First-principles data

r²SCAN run on BeTiSi (space group P6_3/mmc) finished: shear modulus = 110.3 GPa, Young's modulus (Y) = 263 GPa
r²SCAN run on AuLuS2 (space group P2_1/c) finished: shear modulus = 16 GPa, Young's modulus (Y) = 45 GPa